When Y/Nb co-doped orthorhombic Pbcn HfO2 with 6.25% Y and 6.25% Nb on the cation sites (in-plane lattice fixed to the polar phase's (001) plane at 0% biaxial strain, most stable orientation of this phase, one Hf28Y2Nb2O64 special quasirandom structure) is calculated with r²SCAN+rVV10, the cell volume per cation is 37.04 Å³ and the mean of the two in-plane normal stresses (positive in tension) is 4.8 GPa. We ran r²SCAN+rVV10 on HfO2, tetragonal, S.G. P42/nmc, cation sites 3.12% La and 3.12% V (stress-free, Hf30LaVO64 SQS supercell, one configuration) (remark: the tetragonal cell is distorted, and is tetragonal only on average) and found that its cell volume per cation is 33.56 Å³. When antipolar Pbca ZrO2 co-doped with 3.12% La on the cation sublattice and 1.56% H on the anion sublattice (stress-free, Zr31LaO63H SQS supercell, one configuration) is calculated with r²SCAN+rVV10, the cell volume per cation is 33.94 Å³. When HfO2:Sn (Pca2₁, Sn on 6.25% of cation sites) (in-plane lattice fixed to the polar phase's (001) plane at -2% biaxial strain, most stable orientation of this phase, one Hf30Sn2O64 special quasirandom structure) is calculated with r²SCAN+rVV10, the cell volume per cation is 33.11 Å³ and the mean of the two in-plane normal stresses (positive in tension) is -0.5 GPa. When lithium- and scandium-codoped wurtzite ZnO, with 8.33% and 8.33% of cation sites occupied, respectively (zero stress, single Zn40Li4Sc4O48 SQS, homogeneous polarization switching via the nonpolar h-BN-like phase) is calculated with r²SCAN+rVV10, the transition-state cell volume normalised by the number of cation sites is 22.57 Å³, the (c/a)_TS is 1.305 and the calculated energy band gap (at the transition state) is 1.51 eV. When rs-Al0.75Sc0.25N with 2.08 cation% Zn and 2.08 cation% Hf (stress-free, Al34Sc12HfZnN48 SQS supercell, one configuration) is calculated with r²SCAN+rVV10, the cell volume per cation is 18.39 Å³. We ran r²SCAN+rVV10 on ZnO, layered hexagonal, buckling suppressed by constraint, Ga dopant on 8.33% and compensating V_cation on 4.17% of cation sites (stress-free, Zn42Ga4O48 SQS supercell, one configuration) and found that its cell volume per cation is 22.23 Å³ and its c/a ratio is 1.297. When La-doped polar orthorhombic HfO2 (Pca2₁) with La on 6.25% of cation sites and charge-compensating vacancies on 1.56% of O sites ((111) film, +3% biaxial strain, one Hf30La2O63 SQS) is calculated with r²SCAN+rVV10, the cell volume per cation is 34.93 Å³, the mean polar off-site displacement of the anion sublattice from fluorite is 0.230 Å and the mean of the two in-plane normal stresses (positive in tension) is 8.0 GPa. We ran r²SCAN+rVV10 on rs-GaN with 8.33 cation% Ca and 4.17 cation% Nb (stress-free, Ga42Ca4Nb2N48 SQS supercell, one configuration) and found that its cell volume per cation is 19.74 Å³. We ran r²SCAN+rVV10 on zinc blende GaN with Sr on 12.5% of the cation sites and Ge on 12.5% of the cation sites (stress-free, one quasi-random Ga36Sr6Ge6N48 cell) and found that its cell volume per cation is 24.44 Å³. When ZrO2, tetragonal, S.G. P42/nmc, cation sites 6.25% Sc and 3.12% W (stress-free, Zr29Sc2WO64 SQS supercell, one configuration) is calculated with r²SCAN+rVV10, the cell volume per cation is 33.49 Å³. When La-doped polar orthorhombic ZrO2 (Pca2₁) with La on 6.25% of cation sites and charge-compensating vacancies on 1.56% of O sites ((001) thin film, in-plane biaxial strain 0%, one Zr30La2O63 quasirandom supercell, homogeneous ferroelectric switching along the Pbcm path in which O²⁻ penetrates the cation planes) is calculated with r²SCAN+rVV10, the transition-state cell volume normalised by the number of cation sites is 33.91 Å³ and the calculated energy band gap (at the transition state) is 3.80 eV. We ran r²SCAN+rVV10 on Al:Hf0.25Zr0.75O2 in the antipolar Pbca phase, 6.25 cation% Al, with compensating V_O on 1.56% of O sites (stress-free, Zr23Hf7Al2O63 SQS supercell, one configuration) and found that its cell volume per cation is 33.14 Å³.